Computed values

With HSE06 hybrid DFT, we obtain for S on O's site next to S on O's site in monoclinic HfO2 (P21/c) (charge +1, spin 1/2, on the O site with 3 Hf at a mean 2.08 Å and the O site with 3 Hf at a mean 2.08 Å, about C1 symmetry, nucleus: O with 4 Hf at 2.08 to 2.27 Å, 6.97 Å from the atom with the most spin) (remark: this charge is never the stable one) a ¹⁷O isotropic hyperfine coupling constant of -6.19 MHz, a ¹⁷O dipolar hyperfine coupling T (A∥ = a_iso + 2T) of -1.52 MHz, an electric quadrupole interaction constant eQV_zz/h of O-17 of 0.84 MHz, a quadrupolar asymmetry parameter η_Q of 0.86, a spin density integrated over the atom's Voronoi cell of 0.009 electrons and a local s-channel spin population (PAW-sphere projection) of 0.001 electrons. With r2SCAN on HSE06 geometries, we obtain for the hafnium–silicon complex (HfAl–SiAl) in α-aluminum(III) oxide (No. 167) (charge +1, spin 1/2, about C3 symmetry, nucleus: O with 4 Al at 1.86 to 1.98 Å, 4.95 Å from the atom with the most spin, mean of 3 alike) (remark: this charge is never the stable one; in a test radical the isotropic part was over 25% off the all-electron value) a ¹⁷O isotropic hyperfine coupling constant of -3.60 MHz and a ¹⁷O dipolar hyperfine coupling T (A∥ = a_iso + 2T) of -0.78 MHz. Calculations on the fluorine–lanthanum complex (FO–LaZr) in baddeleyite (zirconium(IV) oxide) (charge +1, spin 1/2, on the O site with 3 Zr at a mean 2.09 Å, about C1 symmetry, nucleus: O with 3 Zr at 2.15 to 2.25 Å and 1 La at 2.40 Å, 4.48 Å from the atom with the most spin) with HSE06 hybrid DFT (remark: a lower, rearranged state exists) yield a ¹⁷O isotropic hyperfine coupling constant of -3.15 MHz, a ¹⁷O dipolar hyperfine coupling T (A∥ = a_iso + 2T) of -2.00 MHz, an electric quadrupole interaction constant eQV_zz/h of O-17 of 0.93 MHz, a quadrupolar asymmetry parameter η_Q of 0.46, a spin density integrated over the atom's Voronoi cell of 0.011 electrons and a p contribution to the site's PAW-sphere spin magnetisation of 0.010 electrons.